DFT results

According to our DFT code (PBE-D3), (Me2N)2SiHMe (T = 150 °C) has a reaction energy on oxide of -0.68 eV and a log10 of the fractional coverage of the slower surface of -6.77.

According to learned potential, on a structure that it relaxed and DFT didn't, a (001) slab of tetragonal ErMn2Ge2 (space group I4/mmm) has a hydrogen adsorption energy predicted by a machine-learning interatomic potential on a structure optimised by the potential rather than by DFT of -0.27 eV, a nitrogen adsorption energy predicted by a machine-learning interatomic potential on a structure optimised by the potential rather than by DFT of -0.64 eV and an E$_{ads}$(H) − E$_{ads}$(N) from an MLIP (MLIP-relaxed structure, no DFT relaxation) of 0.37 eV.

At the r2SCAN level, cubic In$_{2}$PtLi (space group Fm$\bar{3}$m, no. 225) shows a crystallographic density D$_{x}$ of 10.24 g/cm^3, a cohesive energy (E$_{coh}$) of 3.61 eV per atom and a density of states at the Fermi level of 0.23 per eV per atom.

According to VASP (PBEsol), Si_(1−x)Ge_x (x = 39%) doped with 10^19.33 cm⁻³ Ga and grown at 450 °C (remark: in holes, at the solubility limit) has a log10 of the doping limit in cm⁻³ of 19.74.